Simulation summary

With r2SCAN with HSE06's shift, we obtain for amorphous Sn₁₅Zn₁₂.₂In₇.₇Mg₅.₇O₅₉.₄ (remark: a learned potential made the glass) a refractive index at 633 nm of 2.047.
With r2SCAN with HSE06's shift, we obtain for amorphous AsSbTeSe (atomic ratio As:Sb:Te:Se = 22:22:32:24) (remark: a learned potential made the glass; this method failed a lab check: Tauc gap, between like materials) a calculated Tauc gap of 0.882 eV.
With r2SCAN, we obtain for amorphous Ti₂₅.₇Zr₅.₃Nb₂O₆₇ (remark: a learned potential made the glass) a static dielectric constant of 32.4.
Calculations on amorphous GeTeSe (atomic ratio Ge:Te:Se = 27:51:22) with r2SCAN+rVV10 (remark: a learned potential made the glass) yield a density of 5.067 g/cm³, a Young's modulus of 19.5 GPa, a mean coordination of 2.60, a mean bond length of 2.587 Å and a formation energy of -0.0166 eV/atom.